Calculated properties

| formula | symmetry | theory | electronic dielectric constant | lowest optical phonon frequency at Γ [cm^-1] | maximum phonon frequency ω_max at Γ (with NAC) [cm^-1] | mean Born dynamical charge on In [e] | highest principal index of refraction |
|---|---|---|---|---|---|---|---|
| InIrSe | Pmn21 | PBE | 26.80 | 63 | 249 | 3.15 | 5.78 |